crystal	system	theory	remark	log10 k∞ (s⁻¹), upper bound, 200 °C	log10 k∞ (s⁻¹), upper bound, 300 °C	log10 k∞ (s⁻¹), upper bound, 400 °C
gas-phase reaction ZnCl2(NCMe) → ZnCl2 + MeCN	NCMe: acetonitrile	a collision-limit estimate on PBE0-D3(BJ)	not checked against measurements	8.5	9.6	10.4
the gas-phase reaction PdCl2(tmeda) → PdCl2 + tmeda	tmeda: tetramethylethylenediamine	a collision-limit estimate on ωB97M(2)//PBE0-D3(BJ)	not checked against measurements; far from the other functionals; spin-orbit coupling is treated only roughly	-18.6	-11.9	-7.3
the gas-phase reaction ReBr6 → ReBr5 + Br	-	a collision-limit estimate on ωB97M(2)//PBE0-D3(BJ)	not checked against measurements; spin-orbit coupling is treated only roughly	10.2	11.3	12.1
gas-phase reaction IrCp(CO)(PH3) → IrCp(CO) + PH3	-	a collision-limit estimate on r²SCAN-D4//PBE0-D3(BJ)	not checked against measurements; a ground state's spin is unsure	-7.6	-3.1	0.1
gas-phase reaction SnCl2(OiPr)2 → SnCl2(OiPr) + OiPr	-	a collision-limit estimate on ωB97M-V//PBE0-D3(BJ)	not checked against measurements	-13.5	-7.5	-3.2
gas-phase reaction ScCl2(NHMe) → ScCl2 + NHMe	-	a collision-limit estimate on r²SCAN-D4//PBE0-D3(BJ)	not checked against measurements	-23.6	-16.2	-11.1
gas-phase reaction BCl3(NH2Me) → BCl3 + MeNH2	-	a collision-limit estimate on ωB97M-V//PBE0-D3(BJ)	not checked against measurements	4.5	6.9	8.6
gas-phase reaction GeH3(OH) → GeH3 + OH	-	a collision-limit estimate on PBE0-D3(BJ)	not checked against measurements	-26.9	-19.2	-13.8
gas-phase reaction TiCl4 → TiCl3 + Cl	-	a collision-limit estimate on PBE0-D3(BJ)	not checked against measurements	-23.2	-16.1	-11.2
gas-phase reaction Ti(CF3)Cl3 → TiCl3 + CF3	-	a collision-limit estimate on ωB97M(2)//PBE0-D3(BJ)	not checked against measurements	-2.7	1.1	3.7
gas-phase reaction GaEt → Ga + Et	-	a collision-limit estimate on PBE0-D3(BJ)	not checked against measurements	-8.6	-4.2	-1.1
gas-phase reaction LaCl3(PMe3) → LaCl3 + PMe3	-	a collision-limit estimate on r²SCAN-D4//PBE0-D3(BJ)	not checked against measurements	5.8	8.0	9.6
gas-phase reaction SiH3(NEt2) → SiH3 + NEt2	-	a collision-limit estimate on r²SCAN-D4//PBE0-D3(BJ)	not checked against measurements	-17.9	-11.6	-7.1
the gas-phase reaction GeCl3(NCO) → GeCl3 + NCO	-	a collision-limit estimate on PBE0-D3(BJ)	not checked against measurements	-22.5	-15.3	-10.3
gas-phase reaction TiMe → Ti + Me	-	a collision-limit estimate on ωB97M-V//PBE0-D3(BJ)	not checked against measurements; a ground state's spin is unsure	-7.1	-3.1	-0.3
gas-phase reaction GaMe2(OSiH3) → GaMe(OSiH3) + Me	-	a collision-limit estimate on PBE0-D3(BJ)	not checked against measurements	-15.7	-9.8	-5.7
gas-phase reaction Pb(NMe2)4 → Pb(NMe2)3 + NMe2	-	a collision-limit estimate on r²SCAN-D4//PBE0-D3(BJ)	not checked against measurements; at the collision or kT/h limit	13.0	13.1	13.1
gas-phase reaction Zr(allyl)Cl3 → ZrCl3 + allyl	-	a collision-limit estimate on ωB97M-V//PBE0-D3(BJ)	not checked against measurements	-10.4	-5.4	-1.8
gas-phase reaction BiF → Bi + F	-	a collision-limit estimate on PBE0-D3(BJ)	not checked against measurements; spin-orbit coupling is treated only roughly	-25.7	-18.6	-13.5
gas-phase reaction SiMe3(SiH3) → SiMe2(SiH3) + Me	-	a collision-limit estimate on r²SCAN-D4//PBE0-D3(BJ)	not checked against measurements	-18.4	-11.9	-7.3
gas-phase reaction TeCl(hmds) → TeCl + hmds	hmds: bis(trimethylsilyl)amido	a collision-limit estimate on PBE0-D3(BJ)	not checked against measurements; spin-orbit coupling is treated only roughly	-8.1	-3.3	0.1
gas-phase reaction AuMe(C2Me2) → AuMe + butyne	C2Me2: 2-butyne, butyne: 2-butyne	a collision-limit estimate on r²SCAN-D4//PBE0-D3(BJ)	not checked against measurements	3.1	5.5	7.1
gas-phase reaction Zr(NCO)(NMe2)3 → Zr(NMe2)3 + NCO	-	a collision-limit estimate on CCSD(T)//PBE0-D3(BJ)	not checked against measurements	-39.5	-29.4	-22.2
the gas-phase reaction Te(NH2)2 → Te(NH2) + NH2	-	a collision-limit estimate on PBE0-D3(BJ)	not checked against measurements	-6.5	-2.2	0.8
gas-phase reaction InEt → In + Et	-	a collision-limit estimate on PBE0-D3(BJ)	not checked against measurements; spin-orbit coupling is treated only roughly	-3.7	-0.2	2.2
gas-phase reaction BBr → B + Br	-	a collision-limit estimate on r²SCAN-D4//PBE0-D3(BJ)	not checked against measurements	-31.9	-23.7	-17.8
gas-phase reaction AsCl → As + Cl	-	a collision-limit estimate on CCSD(T)//PBE0-D3(BJ)	not checked against measurements	-17.0	-11.5	-7.6
gas-phase reaction GeF2 → GeF + F	-	a collision-limit estimate on CCSD(T)//PBE0-D3(BJ)	not checked against measurements	-43.8	-33.3	-26.0
gas-phase reaction ScCl3(AsH3) → ScCl3 + AsH3	-	a collision-limit estimate on ωB97M-V//PBE0-D3(BJ)	not checked against measurements	8.9	10.3	11.3
gas-phase reaction InF3(NCMe) → InF3 + MeCN	NCMe: acetonitrile	a collision-limit estimate on ωB97M-V//PBE0-D3(BJ)	not checked against measurements	4.9	7.0	8.4
gas-phase reaction Zr(NMe2)3(OMe) → Zr(NMe2)2(OMe) + NMe2	-	a collision-limit estimate on ωB97M-V//PBE0-D3(BJ)	not checked against measurements	-20.4	-13.4	-8.4
gas-phase reaction Zr(CH2tBu)Cl3 → ZrCl3 + CH2tBu	-	a collision-limit estimate on ωB97M(2)//PBE0-D3(BJ)	not checked against measurements	-11.7	-6.2	-2.3